Relaxed structures from a DFT study of the reaction SiH2I2* → SiHI2* + H* on Si-terminated C54-TiSi2(111) precovered with 5.9 I per nm²

They can include metastable forms and reference structures, such as a clean host or a free molecule. Learned potentials proposed many of the starting structures, and made any amorphous part.

A slab (I8Si48Ti24), relaxed in rev-vdW-DF2 with the first 30 atoms held:
80
Lattice="11.8869 0 0 -3.2621 11.4608 0 0 0 25" pbc="T T F"
Si 0.07 2.651 6
Si 6.014 2.651 6
Si 2.945 6.471 6
Si 8.889 6.471 6
Si -0.123 10.292 6
Si 5.82 10.292 6
Si 3.042 1.896 6.934
Si 8.986 1.896 6.934
Si -0.026 5.716 6.934
Si 5.917 5.716 6.934
Si 2.849 9.536 6.934
Si 8.792 9.536 6.934
Ti 5.072 0.384 7.256
Ti 11.016 0.384 7.256
Ti 2.004 4.204 7.256
Ti 7.947 4.204 7.256
Ti -1.065 8.024 7.256
Ti 4.879 8.024 7.256
Ti -0.968 3.448 8.19
Ti 4.975 3.448 8.19
Ti 1.907 7.269 8.19
Ti 7.85 7.269 8.19
Ti -1.162 11.089 8.19
Ti 4.782 11.089 8.19
Si 1.062 1.936 8.512
Si 7.005 1.936 8.512
Si 3.937 5.757 8.512
Si 9.88 5.757 8.512
Si 0.868 9.577 8.512
Si 6.812 9.577 8.512
Si 0.914 5.034 9.435
Si 6.844 5.05 9.433
Si -2.191 8.838 9.423
Si 3.772 8.851 9.432
Si 3.987 1.206 9.45
Si 9.91 1.209 9.463
Si 2.922 3.449 9.716
Si 8.827 3.479 9.71
Si -0.189 7.283 9.72
Si 5.793 7.292 9.733
Si 2.723 11.106 9.741
Si 8.67 11.092 9.729
Si 0.001 2.715 10.503
Si 2.846 6.537 10.51
Si -0.252 10.329 10.51
Si 5.678 10.358 10.52
Si 5.914 2.687 10.576
Si 8.809 6.489 10.657
Ti 1.985 1.141 11.089
Ti 7.914 1.175 11.14
Ti -1.02 4.969 11.085
Ti 4.857 4.965 11.111
Ti 1.803 8.816 11.115
Ti 7.72 8.8 11.114
Ti 4.989 0.436 11.988
Ti 10.965 0.401 11.982
Ti 1.927 4.211 11.97
Ti 7.875 4.247 11.97
Ti -1.189 7.971 12.001
Ti 4.76 8.078 11.979
Si 3.893 2.688 12.148
Si 6.718 6.496 12.148
Si 9.858 2.686 12.158
Si -2.223 10.322 12.206
Si 3.71 10.396 12.223
Si 0.839 6.504 12.265
Si 0.337 2.435 12.85
Si 3.189 6.238 12.86
Si 0.077 10.081 12.863
Si 6.039 10.124 12.873
Si 6.089 2.786 13.122
Si 8.7 6.957 13.268
I 9.312 3.925 14.499
I -0.055 7.296 14.708
I 1.637 3.468 14.866
I 4.257 7.455 14.869
I 1.13 11.321 14.871
I 7.13 11.365 14.886
I 5.679 3.273 15.631
I 8.097 7.449 15.705
